crystal & space group & system & theory & remark & principal ⁷Li hyperfine value (smallest in size) [MHz] & principal ⁷Li hyperfine value (middle in size) [MHz] & principal ⁷Li hyperfine value (largest in size) [MHz] \\
\hline
alpha-quartz silicon(IV) oxide & P3_221, trigonal & Li interstitial defect neighboring a substitutional Al impurity at the Si site, charge -1, spin 1/2, about C1 symmetry, nucleus: Li with 4 O at 1.83 to 1.96 Å, 1 Al at 2.56 Å and 1 Si at 2.62 Å, part of the defect, 3.45 Å from the atom with the most spin & HSE06 & this charge is never the stable one & 9.35 & 9.55 & 14.2 \\
wurtzite ZnO & P63mc & Li on Zn's site next to a vacancy of Zn, charge -1, spin 1, about C1 symmetry, nucleus: Li with 4 O at 1.92 to 1.99 Å, part of the defect, 1.99 Å from the atom with the most spin & HSE06 & - & 1.44 & -2.51 & -3.33 \\